With HISS, we obtain for Co2Al3 [P-3m1] a bulk modulus K of 165 GPa.
Calculations on rhombohedral HfCoNiSi₃ [R3m, rhombohedral] ((0001) biaxial strain, ε = +0.5%) with LDA yield a volume of 14.1 Å^3/atom.